First-principles data

Calculations on ZnFe₂MnN (P4/mmm) with r2SCAN+rVV10 yield a net magnetic moment of 1.62 μB per atom.